Simulation summary

| compound | system | theory | remark | solution energy (taking up rock-salt MgO and H2O and giving off β-Ga2O3) [eV per Mg] | doping-induced change in the vacuum level difference (dopant-side surface minus opposite surface) [eV] |
|---|---|---|---|---|---|
| C2/m β-Ga$_2$O$_3$ as a free-standing (100) film of 6 cation layers | indexed on a 12.2 × 3.0 × 5.8 Å cell, 2×1 cell, bare, doped with 1 Mg for Ga and 1 interstitial H per 35 Å² cell, dopants in the second cation layer | r2SCAN+rVV10 | not checked against measurements | -0.122 | 0.10 |